DFT results

Compound, Functional, Remark, log10 k_uni (s⁻¹) in the high-pressure limit at 200 °C, log10 k_uni (s⁻¹) in the high-pressure limit at 300 °C, log10 k_uni (s⁻¹) in the high-pressure limit at 400 °C
gas-phase reaction HfCl3(NMe2) → HfHCl3 + MeN=CH2, transition-state theory on ωB97M-V//PBE0-D3(BJ), not checked against measurements; the saddle lies below the separated products, -7.7, -4.1, -1.5
the gas-phase reaction HfCp2(OiPr)2 → HfCp2H(OiPr) + Me2CO, transition-state theory on r2SCAN-D4//PBE0-D3(BJ), not checked against measurements, -9.7, -5.7, -2.9
gas-phase reaction BiH2(NiPr2) → BiH3 + iPrN=CMe2, transition-state theory on CCSD(T)//PBE0-D3(BJ), not checked against measurements, -13.0, -8.4, -5.1
the gas-phase reaction Ta(NEt2)5 → TaH(NEt2)4 + EtN=CHMe, transition-state theory on ωB97M-V//PBE0-D3(BJ), not checked against measurements, -4.2, -1.1, 1.1